Ga2Mg3O6 in R3m by PBEsol+D3(BJ) → cell volume per atom 10.9 Å³ per atom
D022 Al3Nb in I4/mmm, -0.8% biaxial strain parallel to (110) by r²SCAN → cell volume per atom 15.5 Å³ per atom